{"compound": "h-BN", "space_group": "P63/mmc", "system": "N on B's site next to a vacancy of B, at the measured lattice, charge -2, spin 1/2, about C1 symmetry", "method": "PBEsol on HSE06 geometries", "net spin on all the B atoms [electrons]": 0.25, "net spin on all the N atoms [electrons]": 0.75}
{"compound": "4H-SiC", "system": "B on the Si site adjacent to Sc on the Si site, 4H polytype, charge -1, spin 1/2, on the hexagonal site of Si and the quasi-cubic site of Si, about Cs symmetry", "method": "DD-PBE0 on HSE06 geometries", "net spin on all the B atoms [electrons]": 0.00, "net spin on all the C atoms [electrons]": 0.86, "net spin on all the Sc atoms [electrons]": 0.11, "net spin on all the Si atoms [electrons]": 0.04}
{"compound": "wurtzite GaN", "space_group": "P63mc, no. 186", "system": "B on the Ga site adjacent to Cd on the Ga site, charge 0, spin 1/2, about C1 symmetry", "method": "r2SCAN on HSE06 geometries", "net spin on all the B atoms [electrons]": -0.01, "net spin on all the Cd atoms [electrons]": 0.04, "net spin on all the Ga atoms [electrons]": -0.01, "net spin on all the N atoms [electrons]": 0.99}
{"compound": "zinc-blende SiGe", "system": "B on the Si site adjacent to interstitial F, an ordered alloy, charge -1, spin 1/2, about C3v symmetry", "method": "DD-PBE0 on HSE06 geometries", "remark": "this charge is never the stable one; probably depends on the cell's size", "net spin on all the B atoms [electrons]": 0.01, "net spin on all the F atoms [electrons]": 0.03, "net spin on all the Ge atoms [electrons]": 0.56, "net spin on all the Si atoms [electrons]": 0.41}
{"compound": "diamond-cubic Ge", "system": "substitutional B adjacent to substitutional S, at the measured lattice, charge 0, spin 1/2, about Cs symmetry", "method": "HSE06", "net spin on all the B atoms [electrons]": 0.01, "net spin on all the Ge atoms [electrons]": 0.88, "net spin on all the S atoms [electrons]": 0.11}